DFT results

formula	symmetry	case	theory	electronic DOS in a window of about ±0.2 eV centered on the Fermi energy [states/eV per atom]
MnP-type NiSi	-	(1 0 0) surface plane, 10.3 Å thick	r2SCAN meta-GGA	0.383
HfSi	P63/mmc	(11-20) surface, 9.3 Å film	DFT (PBEsol)	0.514
orthorhombic WTi2Si6	C222, #21	(0 0 1) surface plane, 6.5 Å thick	DFT (PBEsol)	0.869
orthorhombic Sn4Pd	Ccce, #68	(1 1 0) surface plane, 5.6 Å thick	WC	0.398